Computed values

Q: What does PBEsol give for AgCuIn2Se4 (I-42m)?
A: The bulk modulus K is 59 GPa.

Task: estimate the r²SCAN result for GaAg₂BO₄ (I-4, No. 82).
Answer: bulk modulus K 154 GPa

Q: What does PET-OMat-S+D3(BJ) (machine-learned potential) give for Al₈PAs₃Sb₄ (R3m, No. 160)?
A: The bulk modulus K is 63 GPa.

Task: estimate the PBEsol result for ZnMg₂HgTe₄ (Pmm2, No. 25).
Answer: bulk modulus K 41 GPa